Calculations on cadmium replacing palladium (next to 2 Ga, 2 Ge and 7 Pd) in orthorhombic Ga1 Ge2 Pd8 (space group Immm) (12.5% Cd) with optB88-vdW yield an electronic DOS in a window of about ±0.4 eV centered on the Fermi energy of 0.297 states/eV per atom.

Calculations on orthorhombic Al8 Ir3 Pt2 Rh3 (space group Fmm2) with HSE06 hybrid DFT yield a ΔEf of -1.20 eV atom⁻¹.

With mBEEF, we obtain for bismuth replacing silver (site 2 of 2) in orthorhombic Ag3 P1 Se4 (space group Pmn21) (1 in 12) (remark: doubtful: it includes the strain energy of another functional's geometry) a substitution energy E_sub of 0.81 eV.

Calculations on the (010) surface of HfTiN2 (space group Pmmn) (8.7 Å film) with DFT (PBEsol) yield a calculated VBM–CBM gap of 0.00 eV.

With HSE06 hybrid DFT, we obtain for monoclinic Ir6 Mn1 Nb4 Ru1 (space group C2/m) (remark: doubtful: it includes the strain energy of another functional's geometry) a ΔEf of -0.62 eV atom⁻¹.

With SOGGA, we obtain for trigonal Al2 Ga2 P3 Sb1 (space group P3m1) a calculated electronic gap between occupied and empty levels of 0.000 eV.

With HSEsol, we obtain for a neutral yttrium-on-tantalum antisite defect in orthorhombic yttrium orthotantalate (space group Pmn21) (24-atom cell) a calculated largest gap near EF of 2.360 eV, a calculated electronic gap between occupied and empty levels of 1.777 eV, a total magnetic moment per cell of 1.994 μB and a maximum local spin moment of 0.654 μB. Experimentally, YTaO4 (phase not stated) has an optical gap of 5.1 eV (undoped, absorption and luminescence spectra).

Calculations on a (001)-oriented surface of monoclinic germanium oxide (7.0 Å film) with r2SCAN+rVV10 yield an E_vac − E_CBM of 5.15 eV.

With MGGAC, we obtain for hexagonal Cr1 Mo1 N4 W2 (space group P-6m2) an electronic DOS in a window of about ±0.4 eV centered on the Fermi energy of 0.554 states/eV per atom.

Calculations on strontium replacing zirconium (8-fold site) in hexagonal Ge3 Zr5 (space group P63/mcm) (1 in 20) with SevenNet-0 (machine-learned potential) yield a substitution energy E_sub of 2.21 eV.

Calculations on a (10-10)-oriented surface of hexagonal Cu1 In3 La3 Pt2 (space group P-62m) (6.7 Å film) with AM05 (remark: doubtful: it includes the strain energy of another functional's geometry) yield a surface energy per unit area of 1.30 J/m^2.

With r2SCAN meta-GGA, we obtain for a neutral magnesium vacancy defect in monoclinic Mg1 Zn4 (space group C2/m) (30-atom cell) an electronic DOS in a window of about ±0.4 eV centered on the Fermi energy of 0.306 states/eV per atom.

Calculations on RhNiP (space group P4/nmm) with MACE-MPA-0 (machine-learned potential) yield a mean atomic volume of 12.1 Å³/atom.

Calculations on phosphorus replacing oxygen (next to 3 Ga and 1 Ni) in inverse spinel nickel gallium oxide (space group Imma) (1 in 16) with r2SCAN meta-GGA (remark: not the ground state) yield a substitution energy E_sub of 6.09 eV.

Calculations on tetragonal Ag1 La1 O1 Se1 (space group P4/nmm) with DFT-LDA yield a lowest optical phonon frequency at Γ (imaginary shown as negative) of 50.86 cm-1.

With DFT (PBEsol), we obtain for a (110)-oriented surface of tetragonal Ag1 Hf1 Zr4 (space group P4/mmm) (6.6 Å film) a surface energy per unit area of 1.73 J/m^2.

With SevenNet-0 (machine-learned potential), we obtain for trigonal Co3 Fe2 Pd3 (space group P3m1) a mean atomic volume of 13.3 Å³/atom.

With r2SCAN+D3(BJ)-ATM, we obtain for aluminum replacing tin (site 1 of 4) in trigonal S3 Se1 Sn4 Te4 (space group P3m1) (1 in 12) an electronic DOS in a window of about ±0.4 eV centered on the Fermi energy of 0.289 states/eV per atom.

Calculations on a (10-11)-oriented surface of ilmenite-type zinc metatitanate (16.7 Å film) with HISS (remark: doubtful: it includes the strain energy of another functional's geometry) yield a surface energy per unit area of 1.23 J/m^2.

Calculations on bismuth replacing tellurium in triclinic S3 Se2 Sn3 Te1 (space group P1) (1 in 4) with r2SCAN+D3(BJ)-ATM (remark: doubtful: it includes the strain energy of another functional's geometry) yield a substitution energy E_sub of 0.79 eV.

With DFT (PBEsol), we obtain for a (010)-oriented surface of orthorhombic Ga3 Ge2 Pt1 Sc2 Y1 (space group Amm2) (17.8 Å film) an E_vac − EF of 3.40 eV.

With HSE06 hybrid DFT, we obtain for a (100)-oriented surface of monoclinic Co1 Si2 Ta2 (space group C2/m) (4.2 Å film) a calculated VBM–CBM gap of 0.00 eV.

Calculations on a (110)-oriented surface of tetragonal Co4 Cu1 Sc5 (space group P4/mmm) (4.3 Å film) with HSE06 hybrid DFT yield an electronic DOS in a window of about ±0.2 eV centered on the Fermi energy of 0.692 states/eV per atom.

Calculations on orthorhombic barium indium oxide (space group Pmm2) with r2SCAN meta-GGA yield a unit-cell edge length a of 4.120 Å, a b-axis length of 8.627 Å and a c lattice constant of 4.252 Å.

With r2SCAN meta-GGA, we obtain for a neutral carbon-on-germanium antisite defect (next to 2 C) in orthorhombic C5 Ge2 Si3 (space group Imm2) (50-atom cell) an average outward displacement of the defect's nearest neighbors of -0.134 Å and a largest displacement of a host atom of 0.176 Å.

Calculations on a (010)-oriented surface of monoclinic Cd4 Mg1 Se2 Te3 (space group Cm) (6.7 Å film) with PBEsol+D3(BJ) yield a calculated VBM–CBM gap of 1.79 eV.

With r2SCAN meta-GGA, we obtain for orthorhombic Au1 Ga2 Pd1 Sr1 (space group Cmme) an electronic DOS in a window of about ±0.4 eV centered on the Fermi energy of 0.465 states/eV per atom.

With r2SCAN meta-GGA, we obtain for a (10-11)-oriented surface of rhombohedral Ag1 Au2 Sn4 (space group R-3m) (11.6 Å film) a surface energy per unit area of 0.50 J/m^2.

Calculations on tetragonal Cu2 La1 Sb1 Sn1 (space group P4/nmm) with DFT (PBEsol) yield an electronic DOS in a window of about ±0.2 eV centered on the Fermi energy of 0.149 states/eV per atom.

With mBEEF, we obtain for a neutral Cd vacancy (site 1 of 6) in Cd6S5Te (space group Cm) (36-atom cell) a calculated largest gap near EF of 1.525 eV and a calculated electronic gap between occupied and empty levels of 0.000 eV.

Calculations on a (001)-oriented surface of orthorhombic Ca1 In1 Mg1 (space group Pnma) (4.4 Å film) with r2SCAN meta-GGA yield an electronic DOS in a window of about ±0.2 eV centered on the Fermi energy of 1.111 states/eV per atom.

With HSE06 hybrid DFT, we obtain for a (11-20)-oriented surface of rhombohedral As1 S1 Sc2 (space group R-3m) (3.7 Å film) a calculated VBM–CBM gap of 0.00 eV.